Relaxed structures from a DFT study of N at the coincidence interface of Cu(111) with N-terminated wurtzite AlN(000-1)

They can include metastable forms and reference structures, such as a clean host or a free molecule. Learned potentials proposed many of the starting structures, and made any amorphous part.

A periodic cell (Al36Cu88N37), relaxed in r2SCAN with the first 31 atoms held:
161
Lattice="8.849 2.1896 0 -6.3207 6.5687 0 0 0 24.7168" pbc="T T T"
N 1.268 1.197 20.802
N 4.221 1.946 20.802
N 7.165 2.668 20.793
N -0.849 3.388 20.788
N 2.096 4.128 20.802
N 5.052 4.867 20.788
N -2.939 5.585 20.788
N -0.002 6.317 20.793
N 2.95 7.044 20.793
Al 0.83 2.898 21.421
Al 3.788 3.657 21.421
Al -4.21 4.382 21.43
Al 6.73 4.368 21.43
Al -1.256 5.09 21.43
Al 1.677 5.837 21.444
Al -3.354 7.285 21.421
Al -0.411 8.023 21.444
Al 2.526 8.738 21.444
Cu -1.247 3.169 23.728
Cu 5.062 5.321 23.728
Cu -2.551 5.35 23.728
Cu -0.003 0.985 23.821
Cu 6.315 3.136 23.768
Cu 0.018 5.347 23.768
Cu 2.548 5.335 23.821
Cu -5.069 5.356 23.768
Cu -1.281 7.52 23.821
Cu 1.264 7.533 23.75
Cu 2.514 0.971 23.884
Cu 3.793 3.137 23.884
Cu 1.278 3.162 23.884
Cu -3.802 4.607 1.112
Cu -1.266 4.618 1.112
Cu 6.325 4.606 1.112
Cu -0.01 2.427 1.167
Cu 2.527 2.42 1.208
Cu 5.069 2.409 1.184
Cu 7.581 2.413 1.159
Cu 1.265 4.628 1.183
Cu 3.8 4.613 1.168
Cu -5.076 6.792 1.182
Cu -2.532 6.789 1.167
Cu 0.005 6.802 1.159
Cu 2.52 6.804 1.159
Cu -1.277 1.688 3.201
Cu 1.251 1.69 3.225
Cu 3.791 1.68 3.226
Cu 6.322 1.681 3.228
Cu -2.534 3.877 3.172
Cu -0.012 3.883 3.208
Cu 2.528 3.884 3.226
Cu 5.06 3.88 3.209
Cu -3.798 6.059 3.208
Cu -1.265 6.06 3.202
Cu 1.262 6.074 3.228
Cu 3.792 6.074 3.203
Cu 2.516 8.255 3.227
Cu -0.013 0.961 5.272
Cu 2.51 0.952 5.27
Cu 3.795 3.139 5.269
Cu 6.32 3.143 5.277
Cu -1.272 3.15 5.257
Cu 1.259 3.159 5.27
Cu -5.069 5.331 5.278
Cu -2.539 5.33 5.256
Cu -0.008 5.344 5.277
Cu 2.529 5.339 5.272
Cu 5.055 5.333 5.257
Cu -1.273 7.518 5.272
Cu 1.257 7.526 5.302
Cu 0.004 2.421 7.311
Cu 2.519 2.412 7.314
Cu 5.069 2.412 7.332
Cu -3.806 4.58 7.318
Cu -1.289 4.617 7.319
Cu 1.245 4.622 7.333
Cu 3.787 4.587 7.311
Cu 6.334 4.607 7.318
Cu -5.078 6.771 7.333
Cu -2.552 6.795 7.311
Cu 7.595 2.411 7.35
Cu -0.018 6.808 7.351
Cu 2.51 6.775 7.351
Cu 1.226 1.615 9.383
Cu -1.223 1.684 9.385
Cu 3.855 1.684 9.381
Cu 6.359 1.722 9.443
Cu -2.534 3.87 9.443
Cu -0.08 3.919 9.367
Cu 2.481 3.931 9.38
Cu 5.129 3.909 9.368
Cu -3.806 5.971 9.366
Cu 3.766 6.017 9.384
Cu -1.299 6.099 9.384
Cu 1.196 6.081 9.444
Cu 2.532 8.188 9.445
N 2.521 2.414 10.599
Cu -0.069 0.827 11.441
Cu 0.921 3.135 11.441
Cu 3.943 3.443 11.44
Cu -3.958 4.491 11.411
Cu 6.499 4.524 11.411
Cu -1.284 4.801 11.412
Cu 2.449 5.458 11.439
Cu -3.623 7.232 11.44
Cu -1.135 7.529 11.441
Cu 1.25 7.523 11.552
N 8.81 2.2 13.24
N 1.723 5.849 13.237
N -0.422 7.97 13.236
N -4.204 4.38 13.315
N 6.724 4.369 13.316
N -1.259 5.08 13.316
N 0.836 2.925 13.354
N 3.809 3.633 13.353
N -3.384 7.272 13.353
Al 7.122 2.665 13.845
Al 0.018 6.276 13.845
Al 2.97 7.078 13.844
Al 1.249 1.21 13.881
Al 4.216 1.919 13.88
Al -0.855 3.382 13.884
Al 2.117 4.134 13.881
Al 5.051 4.868 13.884
Al -2.936 5.579 13.884
N 1.256 1.204 15.79
N 4.218 1.929 15.789
N 7.149 2.657 15.763
N -0.848 3.387 15.798
N 2.109 4.132 15.789
N 5.052 4.862 15.798
N -2.942 5.584 15.798
N 0.012 6.306 15.763
N 2.949 7.059 15.763
Al 0.841 2.912 16.378
Al 3.795 3.637 16.378
Al 6.734 4.362 16.376
Al -1.257 5.094 16.376
Al 1.695 5.836 16.376
Al 4.633 6.566 16.376
Al -3.374 7.285 16.378
Al -0.42 8.004 16.376
Al 2.515 8.751 16.376
N 0.844 2.908 18.291
N 3.79 3.638 18.291
N 6.737 4.364 18.285
N -1.258 5.098 18.286
N 1.689 5.832 18.285
N 4.632 6.565 18.285
N -3.371 7.29 18.291
N -0.421 8.013 18.284
N 2.523 8.75 18.284
Al 1.263 1.204 18.885
Al 4.216 1.936 18.885
Al 7.159 2.664 18.884
Al -0.846 3.391 18.875
Al 2.105 4.128 18.886
Al 5.053 4.86 18.875
Al -2.945 5.585 18.875
Al 0.003 6.313 18.884
Al 2.949 7.049 18.884

A periodic cell (Al36Cu87N37), relaxed in r2SCAN with the first 31 atoms held:
160
Lattice="8.849 2.1896 0 -6.3207 6.5687 0 0 0 24.7168" pbc="T T T"
N 1.268 1.197 20.802
N 4.221 1.946 20.802
N 7.165 2.668 20.793
N -0.849 3.388 20.788
N 2.096 4.128 20.802
N 5.052 4.867 20.788
N -2.939 5.585 20.788
N -0.002 6.317 20.793
N 2.95 7.044 20.793
Al 0.83 2.898 21.421
Al 3.788 3.657 21.421
Al -4.21 4.382 21.43
Al 6.73 4.368 21.43
Al -1.256 5.09 21.43
Al 1.677 5.837 21.444
Al -3.354 7.285 21.421
Al -0.411 8.023 21.444
Al 2.526 8.738 21.444
Cu -1.247 3.169 23.728
Cu 5.062 5.321 23.728
Cu -2.551 5.35 23.728
Cu -0.003 0.985 23.821
Cu 6.315 3.136 23.768
Cu 0.018 5.347 23.768
Cu 2.548 5.335 23.821
Cu -5.069 5.356 23.768
Cu -1.281 7.52 23.821
Cu 1.264 7.533 23.75
Cu 2.514 0.971 23.884
Cu 3.793 3.137 23.884
Cu 1.278 3.162 23.884
Cu -3.799 4.606 1.117
Cu -1.269 4.618 1.117
Cu 6.326 4.611 1.117
Cu -0.009 2.425 1.167
Cu 2.527 2.421 1.204
Cu 5.069 2.417 1.173
Cu 7.584 2.415 1.151
Cu 1.26 4.625 1.173
Cu 3.798 4.616 1.168
Cu -5.07 6.79 1.173
Cu -2.53 6.792 1.167
Cu 0.004 6.803 1.151
Cu 2.522 6.803 1.152
Cu -1.278 1.692 3.202
Cu 1.26 1.682 3.218
Cu 3.795 1.693 3.218
Cu 6.319 1.69 3.202
Cu -2.532 3.879 3.195
Cu -0.013 3.872 3.205
Cu 2.517 3.882 3.219
Cu 5.051 3.889 3.208
Cu -3.786 6.065 3.207
Cu -1.265 6.06 3.201
Cu 1.259 6.069 3.202
Cu 3.795 6.074 3.204
Cu 2.525 8.256 3.202
Cu -0.002 0.963 5.25
Cu 2.525 5.332 5.249
Cu -1.276 7.529 5.248
Cu 1.259 7.527 5.229
Cu 2.533 0.962 5.273
Cu -1.272 3.146 5.292
Cu 1.256 3.136 5.273
Cu 3.777 3.156 5.272
Cu 6.305 3.157 5.255
Cu -5.049 5.343 5.254
Cu -2.531 5.337 5.291
Cu -0.008 5.324 5.253
Cu 5.05 5.341 5.29
Cu 7.594 2.43 7.247
Cu -0.031 6.798 7.249
Cu 2.527 6.77 7.248
Cu 0.014 2.403 7.348
Cu 5.029 2.436 7.304
Cu 1.247 4.575 7.304
Cu 3.764 4.589 7.349
Cu -5.036 6.798 7.305
Cu -2.537 6.817 7.349
Cu 2.521 2.413 7.359
Cu -3.808 4.595 7.357
Cu -1.273 4.614 7.358
Cu 6.324 4.599 7.357
Cu 6.334 1.749 9.218
Cu 1.188 6.044 9.221
Cu 2.571 8.198 9.22
Cu -1.196 1.698 9.41
Cu -0.04 3.888 9.427
Cu 5.083 3.893 9.426
Cu -3.798 6.026 9.425
Cu 3.764 5.988 9.412
Cu -1.323 6.119 9.41
Cu 1.292 1.613 9.468
Cu 3.83 1.749 9.466
Cu -2.533 3.873 9.451
Cu 2.445 3.877 9.466
N 1.256 7.522 10.544
Cu -0.121 0.14 11.437
Cu 2.755 0.836 11.435
Cu 1.047 3.01 11.435
Cu 3.778 3.406 11.435
Cu -3.933 4.51 11.42
Cu 6.471 4.538 11.42
Cu -1.285 4.771 11.42
Cu 1.881 5.833 11.435
Cu -0.512 7.844 11.437
N -0.012 0.013 13.338
N 0.849 2.916 13.336
N 3.795 3.627 13.336
N -4.208 4.381 13.307
N 6.726 4.367 13.307
N -1.257 5.084 13.306
N 1.711 5.824 13.337
N -3.383 7.289 13.336
N -0.439 7.996 13.339
Al 1.257 1.213 13.889
Al 4.208 1.925 13.89
Al 7.14 2.663 13.864
Al -0.844 3.379 13.867
Al 2.116 4.125 13.89
Al 5.042 4.861 13.867
Al -2.938 5.591 13.867
Al 0.011 6.295 13.862
Al 2.959 7.063 13.863
N 1.263 1.208 15.806
N 4.211 1.933 15.807
N 7.154 2.665 15.789
N -0.845 3.388 15.79
N 2.109 4.124 15.806
N 5.05 4.859 15.79
N -2.943 5.587 15.79
N 0.004 6.307 15.788
N 2.953 7.052 15.789
Al 0.842 2.91 16.383
Al 3.793 3.638 16.383
Al 6.735 4.367 16.372
Al -1.26 5.093 16.372
Al 1.691 5.831 16.373
Al 4.636 6.564 16.372
Al -3.373 7.286 16.383
Al -0.423 8.01 16.373
Al 2.522 8.751 16.373
N 0.842 2.908 18.3
N 3.792 3.64 18.3
N 6.737 4.367 18.288
N -1.261 5.096 18.288
N 1.688 5.831 18.291
N 4.636 6.564 18.288
N -3.37 7.288 18.3
N -0.422 8.015 18.291
N 2.525 8.75 18.291
Al 1.263 1.203 18.881
Al 4.217 1.937 18.881
Al 7.16 2.665 18.875
Al -0.847 3.392 18.872
Al 2.104 4.128 18.881
Al 5.055 4.861 18.872
Al -2.944 5.584 18.872
Al 0.002 6.313 18.875
Al 2.95 7.048 18.875

A periodic cell (Al36Cu88N37), relaxed in r2SCAN with the first 31 atoms held:
161
Lattice="8.849 2.1896 0 -6.3207 6.5687 0 0 0 24.7168" pbc="T T T"
N 1.268 1.197 20.802
N 4.221 1.946 20.802
N 7.165 2.668 20.793
N -0.849 3.388 20.788
N 2.096 4.128 20.802
N 5.052 4.867 20.788
N -2.939 5.585 20.788
N -0.002 6.317 20.793
N 2.95 7.044 20.793
Al 0.83 2.898 21.421
Al 3.788 3.657 21.421
Al -4.21 4.382 21.43
Al 6.73 4.368 21.43
Al -1.256 5.09 21.43
Al 1.677 5.837 21.444
Al -3.354 7.285 21.421
Al -0.411 8.023 21.444
Al 2.526 8.738 21.444
Cu -1.247 3.169 23.728
Cu 5.062 5.321 23.728
Cu -2.551 5.35 23.728
Cu -0.003 0.985 23.821
Cu 6.315 3.136 23.768
Cu 0.018 5.347 23.768
Cu 2.548 5.335 23.821
Cu -5.069 5.356 23.768
Cu -1.281 7.52 23.821
Cu 1.264 7.533 23.75
Cu 2.514 0.971 23.884
Cu 3.793 3.137 23.884
Cu 1.278 3.162 23.884
Cu -3.788 4.605 1.111
Cu -1.254 4.619 1.115
Cu 6.34 4.606 1.115
Cu 0.002 2.424 1.168
Cu 2.539 2.419 1.207
Cu 5.082 2.412 1.181
Cu 7.595 2.412 1.159
Cu 1.275 4.627 1.179
Cu 3.812 4.614 1.168
Cu -5.061 6.79 1.181
Cu -2.517 6.79 1.167
Cu 0.019 6.803 1.159
Cu 2.534 6.804 1.159
Cu -1.253 1.687 3.206
Cu 1.276 1.683 3.224
Cu 3.818 1.682 3.226
Cu 6.342 1.687 3.223
Cu -2.507 3.879 3.177
Cu 0.011 3.878 3.205
Cu 2.55 3.881 3.22
Cu 5.081 3.885 3.212
Cu -3.768 6.061 3.204
Cu -1.239 6.064 3.207
Cu 1.287 6.071 3.221
Cu 3.821 6.076 3.203
Cu 2.544 8.253 3.225
Cu 0.021 0.957 5.273
Cu 2.551 0.956 5.27
Cu -1.239 3.148 5.264
Cu 1.296 3.149 5.264
Cu 3.828 3.141 5.271
Cu 6.35 3.147 5.283
Cu -5.021 5.336 5.271
Cu -2.502 5.334 5.266
Cu 0.032 5.334 5.265
Cu 2.573 5.336 5.256
Cu 5.098 5.339 5.272
Cu -1.234 7.52 5.282
Cu 1.291 7.526 5.282
Cu 0.057 2.413 7.308
Cu 2.571 2.412 7.333
Cu 5.11 2.4 7.341
Cu -1.243 4.625 7.312
Cu 1.327 4.619 7.306
Cu 3.845 4.578 7.312
Cu -5.025 6.783 7.324
Cu -2.515 6.802 7.323
Cu 0.04 6.794 7.333
Cu 2.572 6.776 7.302
Cu 7.632 2.413 7.351
Cu -3.76 4.588 7.353
Cu 6.38 4.601 7.352
Cu 0.083 3.956 9.263
Cu -1.121 1.639 9.418
Cu 1.376 1.602 9.407
Cu 3.858 1.714 9.43
Cu 6.418 1.726 9.444
Cu 2.545 3.845 9.424
Cu -2.526 3.886 9.442
Cu 5.105 3.857 9.383
Cu -3.753 6.017 9.417
Cu 3.801 5.985 9.374
Cu 1.285 6.076 9.399
Cu -1.235 6.173 9.369
Cu 2.594 8.16 9.371
N -1.03 3.223 10.611
Cu 0.271 0.548 11.422
Cu 2.748 0.818 11.43
Cu 0.875 3.036 11.39
Cu 3.876 3.307 11.424
Cu 6.416 4.373 11.444
Cu -4.091 4.581 11.416
Cu -1.403 4.933 11.441
Cu 2.42 5.308 11.425
Cu -1.108 7.648 11.44
Cu 1.291 7.422 11.529
N 1.7 5.851 13.215
N 2.928 0.727 13.347
N 8.812 2.188 13.264
N 0.82 2.914 13.323
N 3.776 3.634 13.325
N 6.691 4.358 13.348
N -1.282 5.098 13.341
N 4.628 6.573 13.318
N -0.431 7.981 13.258
Al 7.123 2.663 13.849
Al 1.241 1.217 13.886
Al 4.205 1.931 13.888
Al -0.875 3.38 13.868
Al 2.087 4.127 13.864
Al 5.023 4.868 13.882
Al -2.961 5.594 13.887
Al 0.002 6.287 13.851
Al 2.953 7.064 13.856
N 1.246 1.206 15.794
N 4.209 1.935 15.794
N 7.146 2.655 15.77
N -0.859 3.389 15.787
N 2.092 4.133 15.778
N 5.032 4.862 15.797
N -2.96 5.59 15.8
N 0.002 6.309 15.768
N 2.935 7.053 15.77
Al 0.827 2.913 16.376
Al 3.778 3.641 16.38
Al 6.722 4.363 16.365
Al -1.27 5.096 16.368
Al 1.681 5.833 16.38
Al 4.621 6.566 16.378
Al -3.384 7.291 16.383
Al -0.428 8.008 16.378
Al 2.509 8.75 16.378
N 0.837 2.909 18.29
N 3.781 3.64 18.292
N 6.731 4.365 18.28
N -1.265 5.098 18.282
N 1.682 5.831 18.287
N 4.627 6.565 18.287
N -3.377 7.292 18.294
N -0.427 8.014 18.287
N 2.518 8.749 18.287
Al 1.257 1.205 18.885
Al 4.211 1.938 18.886
Al 7.154 2.666 18.882
Al -0.854 3.392 18.873
Al 2.098 4.128 18.888
Al 5.048 4.861 18.873
Al -2.95 5.586 18.874
Al -0.004 6.313 18.883
Al 2.944 7.049 18.885

A slab (Al36Cu88N37, net moment 2.7 μB), relaxed in r2SCAN with the first 31 atoms held:
161
Lattice="8.849 2.1896 0 -6.3207 6.5687 0 0 0 35.87" pbc="T T F"
N 1.267 1.196 14.029
N 4.219 1.945 14.029
N 7.164 2.667 14.021
N -0.851 3.387 14.015
N 2.095 4.127 14.029
N 5.051 4.865 14.015
N -2.94 5.584 14.015
N -0.003 6.316 14.021
N 2.949 7.043 14.021
Al 0.829 2.896 14.648
Al 3.787 3.656 14.648
Al -3.355 7.284 14.648
Al -4.211 4.38 14.658
Al 6.729 4.367 14.658
Al -1.257 5.089 14.658
Al 1.676 5.836 14.672
Al -0.412 8.021 14.672
Al 2.525 8.737 14.672
Cu -0.004 0.984 17.049
Cu 6.314 3.134 16.995
Cu -1.249 3.168 16.955
Cu -2.552 5.348 16.955
Cu 0.017 5.346 16.995
Cu 2.546 5.334 17.049
Cu 5.061 5.319 16.955
Cu -5.071 5.355 16.995
Cu -1.282 7.519 17.049
Cu 1.263 7.531 16.978
Cu 2.513 0.97 17.111
Cu 3.792 3.136 17.111
Cu 1.276 3.161 17.111
N 2.517 8.735 4.327
N 2.517 8.738 5.422
N -2.087 2.181 6.557
N 0.82 2.899 6.557
N -4.212 4.39 6.558
N 1.671 5.845 6.555
N -3.382 7.267 6.556
N -0.406 8.003 6.556
N 3.79 3.638 6.745
N -1.266 5.097 6.773
Al 4.232 1.854 7.01
Al 2.025 4.148 7.01
Al 5.114 4.912 7.009
Al -0.83 3.337 7.059
Al -3.008 5.601 7.058
Al 0.041 6.355 7.057
Al 1.484 1.417 7.172
Al 6.868 2.749 7.168
Al 3.021 6.748 7.169
N 1.248 1.19 9.014
N 4.211 1.94 9.012
N 7.183 2.658 9.011
N -0.845 3.398 9.033
N 2.109 4.123 9.012
N 5.05 4.852 9.011
N -2.946 5.585 9.033
N -0.004 6.311 9.032
N 2.942 7.066 9.011
Al -2.111 2.194 9.581
Al 0.836 2.923 9.586
Al 3.79 3.638 9.579
Al -4.2 4.367 9.581
Al -1.264 5.098 9.588
Al 1.671 5.819 9.584
Al -3.357 7.282 9.587
Al -0.433 8.004 9.584
Al 2.526 8.748 9.623
N 0.843 2.903 11.517
N 3.789 3.64 11.519
N 6.737 4.363 11.509
N -1.262 5.096 11.522
N 1.688 5.83 11.513
N 4.63 6.561 11.509
N -3.373 7.291 11.517
N -0.421 8.02 11.513
N 2.526 8.748 11.524
Al 1.266 1.205 12.106
Al 4.215 1.94 12.095
Al 7.157 2.666 12.101
Al -0.847 3.391 12.086
Al 2.105 4.126 12.095
Al 5.052 4.858 12.085
Al -2.947 5.584 12.086
Al 0 6.314 12.091
Al 2.95 7.042 12.101
Cu -0.009 2.426 19.12
Cu 5.068 2.409 19.133
Cu 7.581 2.412 19.109
Cu -3.803 4.605 19.062
Cu -1.267 4.618 19.062
Cu 1.264 4.627 19.132
Cu 3.799 4.612 19.12
Cu 6.326 4.604 19.062
Cu -5.075 6.793 19.132
Cu -2.533 6.79 19.12
Cu 0.005 6.802 19.109
Cu 2.52 6.804 19.109
Cu 2.526 2.42 19.165
Cu -2.535 3.874 21.124
Cu -1.278 1.681 21.159
Cu 1.25 1.683 21.188
Cu 3.792 1.679 21.189
Cu 6.319 1.68 21.182
Cu -0.012 3.879 21.163
Cu 2.523 3.882 21.189
Cu 5.056 3.876 21.164
Cu -3.8 6.058 21.163
Cu -1.264 6.059 21.159
Cu 1.259 6.071 21.183
Cu 3.787 6.072 21.16
Cu 2.516 8.252 21.182
Cu -0.017 0.952 23.241
Cu 2.514 0.951 23.239
Cu -1.278 3.143 23.209
Cu 3.789 3.141 23.238
Cu 6.312 3.138 23.24
Cu 1.255 3.15 23.238
Cu -5.071 5.336 23.241
Cu -2.535 5.33 23.211
Cu -0.005 5.336 23.241
Cu 2.522 5.342 23.242
Cu 5.049 5.338 23.21
Cu -1.267 7.516 23.242
Cu 1.255 7.523 23.258
Cu -0.013 2.411 25.276
Cu 2.516 2.409 25.297
Cu 5.054 2.401 25.311
Cu 7.575 2.397 25.326
Cu -3.801 4.602 25.273
Cu -1.275 4.593 25.272
Cu 1.254 4.611 25.312
Cu 3.784 4.599 25.276
Cu 6.305 4.6 25.27
Cu -5.079 6.783 25.313
Cu -2.542 6.784 25.279
Cu -0.004 6.795 25.33
Cu 2.505 6.793 25.328
Cu -1.299 1.676 27.308
Cu 1.234 1.68 27.337
Cu 3.786 1.655 27.338
Cu -2.539 3.863 27.327
Cu -0.015 3.853 27.345
Cu 2.532 3.88 27.338
Cu 5.037 3.874 27.344
Cu -1.266 6.031 27.315
Cu 3.793 6.074 27.31
Cu -3.792 6.054 27.352
Cu 6.302 1.707 27.454
Cu 1.228 6.033 27.458
Cu 2.547 8.234 27.457
Cu 2.438 0.938 29.335
Cu -0.146 1.123 29.326
Cu 3.834 3.078 29.334
Cu 1.279 3.216 29.335
Cu -3.825 4.575 29.307
Cu -1.265 4.607 29.307
Cu 6.327 4.566 29.307
Cu 2.731 5.359 29.327
Cu -1.357 7.314 29.327
Cu 1.25 7.519 29.381

A slab (Al36Cu88N37, net moment 5.9 μB), relaxed in r2SCAN with the first 31 atoms held:
161
Lattice="8.849 2.1896 0 -6.3207 6.5687 0 0 0 35.87" pbc="T T F"
N 1.267 1.196 14.029
N 4.219 1.945 14.029
N 7.164 2.667 14.021
N -0.851 3.387 14.015
N 2.095 4.127 14.029
N 5.051 4.865 14.015
N -2.94 5.584 14.015
N -0.003 6.316 14.021
N 2.949 7.043 14.021
Al 0.829 2.896 14.648
Al 3.787 3.656 14.648
Al -3.355 7.284 14.648
Al -4.211 4.38 14.658
Al 6.729 4.367 14.658
Al -1.257 5.089 14.658
Al 1.676 5.836 14.672
Al -0.412 8.021 14.672
Al 2.525 8.737 14.672
Cu -0.004 0.984 17.049
Cu 6.314 3.134 16.995
Cu -1.249 3.168 16.955
Cu -2.552 5.348 16.955
Cu 0.017 5.346 16.995
Cu 2.546 5.334 17.049
Cu 5.061 5.319 16.955
Cu -5.071 5.355 16.995
Cu -1.282 7.519 17.049
Cu 1.263 7.531 16.978
Cu 2.513 0.97 17.111
Cu 3.792 3.136 17.111
Cu 1.276 3.161 17.111
N 0.842 2.909 6.502
N 4.634 6.559 6.502
N -0.423 8.018 6.501
N 3.791 3.639 6.729
N 6.741 4.369 6.729
N -1.265 5.098 6.729
N 1.684 5.828 6.728
N -3.372 7.288 6.729
N 2.527 8.748 6.728
Al 1.244 1.284 7.069
Al 4.29 1.914 7.068
Al 7.104 2.61 7.066
Al -0.767 3.373 7.067
Al 2.048 4.07 7.069
Al 5.036 4.933 7.067
Al -3.008 5.53 7.067
Al -0.02 6.393 7.066
Al 3.025 7.023 7.066
N 1.265 1.201 9.017
N 4.208 1.938 9.017
N 7.166 2.668 9.015
N -0.848 3.396 9.016
N 2.109 4.128 9.017
N 5.055 4.851 9.016
N -2.947 5.59 9.016
N 0.001 6.31 9.015
N 2.943 7.047 9.015
Al 0.842 2.908 9.585
Al 3.79 3.639 9.596
Al 6.74 4.368 9.592
Al -1.264 5.098 9.592
Al 1.685 5.829 9.594
Al 4.634 6.56 9.58
Al -3.372 7.289 9.596
Al -0.423 8.018 9.583
Al 2.527 8.748 9.594
N 0.842 2.907 11.512
N 3.789 3.64 11.519
N 6.738 4.367 11.512
N -1.262 5.097 11.511
N 1.685 5.829 11.515
N 4.634 6.562 11.505
N -3.37 7.289 11.519
N -0.423 8.017 11.508
N 2.526 8.748 11.515
Al 1.263 1.203 12.104
Al 4.216 1.938 12.104
Al 7.161 2.665 12.1
Al -0.847 3.392 12.094
Al 2.102 4.127 12.104
Al 5.054 4.86 12.094
Al -2.947 5.584 12.094
Al -0.001 6.315 12.099
Al 2.949 7.046 12.099
Cu -0.01 2.428 19.122
Cu 5.065 2.41 19.136
Cu 7.578 2.416 19.109
Cu -3.804 4.609 19.061
Cu -1.268 4.622 19.062
Cu 1.262 4.629 19.132
Cu 3.797 4.615 19.116
Cu 6.325 4.607 19.064
Cu -5.078 6.796 19.133
Cu -2.533 6.793 19.122
Cu 0.004 6.805 19.108
Cu 2.518 6.809 19.107
Cu 2.524 2.42 19.164
Cu -2.533 3.885 21.123
Cu -1.278 1.687 21.162
Cu 1.249 1.686 21.193
Cu 3.789 1.682 21.197
Cu 6.313 1.685 21.186
Cu -0.012 3.885 21.166
Cu 2.521 3.887 21.183
Cu 5.054 3.881 21.161
Cu -3.799 6.066 21.164
Cu -1.262 6.07 21.165
Cu 1.26 6.079 21.177
Cu 3.788 6.081 21.151
Cu 2.51 8.26 21.183
Cu -1.278 3.148 23.214
Cu 3.787 3.148 23.239
Cu 6.304 3.145 23.239
Cu 1.254 3.155 23.239
Cu -5.075 5.348 23.226
Cu -2.53 5.346 23.211
Cu 2.527 5.348 23.224
Cu 5.052 5.345 23.197
Cu 0.002 5.352 23.233
Cu -0.018 0.959 23.254
Cu 2.515 0.954 23.254
Cu -1.273 7.531 23.272
Cu 1.241 7.534 23.256
Cu -3.798 4.619 25.236
Cu -1.249 4.622 25.247
Cu -0.014 2.417 25.289
Cu 2.517 2.408 25.3
Cu 7.565 2.413 25.325
Cu 1.264 4.627 25.293
Cu 3.787 4.61 25.275
Cu 6.295 4.595 25.276
Cu -5.068 6.778 25.333
Cu -2.54 6.787 25.328
Cu 2.486 6.808 25.283
Cu 5.038 2.437 25.355
Cu -0.019 6.798 25.366
Cu -2.484 3.915 27.214
Cu 3.764 6.144 27.224
Cu -1.306 1.692 27.334
Cu 1.242 1.66 27.345
Cu 0.004 3.905 27.316
Cu 2.497 3.872 27.308
Cu 3.768 1.656 27.369
Cu 6.291 1.71 27.403
Cu -3.777 6.006 27.448
Cu -1.271 6.029 27.443
Cu 2.535 8.247 27.418
Cu 4.993 3.985 27.452
Cu 1.252 6.05 27.487
Cu -3.668 4.12 29.248
Cu -1.279 3.233 29.254
Cu 1.228 3.152 29.317
Cu 2.843 5.3 29.292
Cu 2.439 0.888 29.359
Cu -0.101 1.037 29.369
Cu -1.282 7.532 29.366
Cu 1.238 7.609 29.376
Cu 3.66 2.953 29.503
Cu 6.222 3.266 29.505
N 4.687 4.514 29.543
